First-principles data

[r2SCAN] TiTa2N5 in Cmcm (remark: the magnetic order is undecided): net magnetization = 0.08 μ_B/atom
[r2SCAN] Nb3Mo2Si3C in P63/mcm: net magnetization = 0.00 μ_B/atom
[r2SCAN+rVV10] NaCuReCl6 in P21: net magnetization = 0.00 μ_B/atom
[r2SCAN] Ni8Pt8B in I4/mmm: net magnetization = 0.49 μ_B/atom